Computed values

compound & symmetry & system & functional & DOS within ~0.2 eV of E$_F$ [states/eV per atom] & strain energy [meV/atom] & average in-plane normal stress (+ tensile, − compressive) [GPa] \\
\hline
tetragonal Ga$_5$NiLu & No. 123 & (001) in-plane biaxial strain of +4.5% & hybrid DFT (HSE06) & 0.343 & 34.89 & 6.668 \\